According to HISS, an H interstitial defect near the SiO2–GaN(1-100) interface (3.5 Å into the amorphous SiO2 from interface 2, bonded to 1 O at charge +1, bonded to 1 Si at charge -1) (remark: one site in one model; one charge is only metastable; its depth differs with its charge; the same calculation in HSE06 missed its lab check) has a transition level above valence band of GaN (+1/0) of 5.00 eV.
At the r2SCAN level, C substituting for Ga near the interface of Al2O3 on GaN(0001) (3.3 Å into the GaN from interface 1, the Ga face, (0001), of GaN against Al2O3) (remark: one site in one model; one charge is only metastable; the same calculation in HSE06 missed its lab check) shows a transition level above valence band of GaN (+2/+1) of -0.03 eV, a transition level above valence band of GaN (+1/0) of 2.47 eV, a transition level above valence band of GaN (+1/-1) of 2.50 eV and a transition level above valence band of GaN (0/-1) of 2.54 eV.
At the r2SCAN level, a V_N–2H complex near the Al2SiO5/GaN(0001) interface (1.5 Å into the GaN from interface 1, the Ga face, (0001), of GaN against Al2SiO5) (remark: one site in one model; a metastable level in HSE06; the passivant doesn't stay bonded at the defect; the defect moves or rebonds away from this site; includes a wider rearrangement of the stack; an unsure charge correction; the same calculation in HSE06 missed its lab check) shows a transition level above valence band of GaN (+5/+4) of 1.39 eV.